Computed values

r²SCAN run on KSmP₂S₇ [P2₁/c] finished: stiffness matrix element C46 = 1.6 GPa
r2SCAN+rVV10 run on La₄Bi₂PN₂ [C2/m] finished: intensity reflection coefficient at 450 nm = 33 %, intensity reflection coefficient at 550 nm = 31 %, intensity reflection coefficient at 633 nm = 28 %, intensity reflection coefficient at 650 nm = 27 %
r²SCAN run on Y₂Ta₂C₃ [C2/m] finished: Y 4d orbital occupancy per atom = 2.0, Ta 5d orbital occupancy per atom = 3.7, C 2p orbital occupancy per atom = 3.3, occupied C 2p band centre relative to E_F = -3.15 eV
r²SCAN run on scheelite-type NdAsO₄ finished: density of states effective mass for electrons = 0.88 mₑ, effective conduction band density of states (300 K) = 2.1e+19 cm^-3, spacing of the two lowest CBs = 0.96 eV, m_h = 5.0 mₑ, density-of-states mass m_d* for holes = 9.5 mₑ, effective DOS N_v (T = 300 K) = 7.3e+20 cm^-3
r²SCAN run on Pd2PtGe2 [Cmc21] finished: intensity reflection coefficient at 450 nm = 48 %, intensity reflection coefficient at 550 nm = 55 %, intensity reflection coefficient at 633 nm = 58 %, intensity reflection coefficient at 650 nm = 59 %
r2SCAN+rVV10 shifted to the HSE06 gap run on C11H19ClNNbOSi [P-1] finished: long-wavelength limit of the optical refractive index n_∞ = 1.74, ε_inf = 3.03, n at 589 nm = 1.78, double refraction at long wavelengths = 0.149, birefringence at a wavelength of 589 nm = 0.169, V-number = 29
r2SCAN+rVV10 run on AuI [P42/ncm] finished: m_e* = 0.48 mₑ
r²SCAN run on Ni₅CuGa₃ [P6₃/mcm] finished: average atomic basin volume of nickel from Bader analysis = 11.7 Å^3, average atomic basin volume of copper from Bader analysis = 11.2 Å^3, average atomic basin volume of gallium from Bader analysis = 11.7 Å^3
r2SCAN shifted to the HSE06 gap run on KH2PO4 [Cc] finished: threshold energy for direct absorption of 1 per micrometer = 8.06 eV, calculated absorption onset relative to the band gap = 0.86 eV, threshold energy for direct absorption of 10 per micrometer = 9.07 eV, optical absorption coefficient for vertical transitions at a wavelength of 589 nm = 0.00 per μm, ideal PCE at 0.5 μm absorber thickness (direct transitions only) = 0.0 %
r²SCAN run on Sr₂Ca₅Sn₃N₂ [Cmmm] finished: intensity reflection coefficient at 450 nm = 37 %, intensity reflection coefficient at 550 nm = 37 %, intensity reflection coefficient at 633 nm = 36 %, intensity reflection coefficient at 650 nm = 36 %
r2SCAN+rVV10 shifted to the HSE06 gap run on Ag₂CO₃ [C2/c] finished: refractive index n for 589 nm light polarised at 14° to the c axis = 1.89, refractive index at 589 nm in a direction 24° from the a axis = 2.08, refractive index n_b at 589 nm = 2.10
r2SCAN+rVV10 run on RbNaInI6 [P1] finished: zz component of the Rb electric-field-gradient tensor in its principal axis system = 2.63 ×10²¹ V/m², Rb-site field-gradient asymmetry parameter = 0.29, abs(C_Q) for Rb = 8.49 MHz, Rb NQR frequency ν_NQR (highest line) = 4.30 MHz, zz component of the Na electric-field-gradient tensor in its principal axis system = -0.64 ×10²¹ V/m², Na-site field-gradient asymmetry parameter = 0.40